DFT results

When LaCo2Si (space group R-3m, No. 166) is calculated with PBEsol, the average volume per atom is 17 Å³ per atom.

When Mn3Ga2Al (space group Cmmm) is calculated with PBEsol, the average volume per atom is 13 Å³ per atom.